{"compound": "LiSi2P3", "space_group": "Imm2, no. 44", "method": "HISS", "calculated band gap E_g [eV]": 1.01}
{"compound": "CaMg2Bi2 intermetallic", "space_group": "P-3m1, no. 164", "method": "DFT-HSE06", "calculated band gap E_g [eV]": 1.08}
{"compound": "Nb4AsP3", "space_group": "Pmm2, no. 25", "method": "DFT-HSE06", "calculated band gap E_g [eV]": 0.00}
{"compound": "Ag2Te", "space_group": "P212121", "method": "DFT-HSE06", "calculated band gap E_g [eV]": 0.48, "experimental value": "Ag2Te (P21/c): band gap = 0.06 eV (bulk)"}
{"compound": "GaAl4PAs4", "space_group": "Imm2", "system": "at 6 GPa", "method": "DFT (LDA)", "calculated band gap E_g [eV]": 1.32}
{"compound": "Ti6AgAu intermetallic", "space_group": "Pm-3, no. 200", "method": "HISS", "calculated band gap E_g [eV]": 0.00}
{"compound": "Ba2Cd2O2SeTe", "space_group": "P3m1, no. 156", "system": "on the lattice of Ba2Zn2O2SeTe", "method": "DFT-HSE06", "calculated band gap E_g [eV]": 1.91}
{"compound": "barium calcium oxide (Ba3Ca4O7)", "space_group": "Immm, no. 71", "method": "SCAN0", "calculated band gap E_g [eV]": 4.78}
{"compound": "ZrPt6Al intermetallic", "space_group": "P4/mmm, no. 123", "method": "DFT-HSE06", "calculated band gap E_g [eV]": 0.00}
{"compound": "TiWS2Te2", "space_group": "P-6m2, no. 187", "system": "-2% uniaxial strain along [11-20]", "method": "HSEsol", "calculated band gap E_g [eV]": 0.00}
{"compound": "indium gallium aluminum arsenide (In3Ga2AlAs6)", "space_group": "P-4m2, no. 115", "method": "TPSS", "calculated band gap E_g [eV]": 0.26}
{"compound": "Ba4SeTe3", "space_group": "Pmmm", "system": "-1.6% biaxial strain in the (001) plane", "method": "r²SCANh", "calculated band gap E_g [eV]": 2.41}
{"compound": "AlB2N3", "space_group": "P3m1", "method": "MN12-SX", "calculated band gap E_g [eV]": 4.62}
{"compound": "Na2TiTeO6", "space_group": "R3, no. 146", "method": "DFT-HSE06", "calculated band gap E_g [eV]": 4.48}
{"compound": "Ta3W2Cu intermetallic", "space_group": "P4/mmm, no. 123", "method": "DFT-PBEsol", "calculated band gap E_g [eV]": 0.00}
{"compound": "indium aluminum nitride (InAl3N4)", "space_group": "Pmm2, no. 25", "method": "DFT-HSE06", "calculated band gap E_g [eV]": 3.19}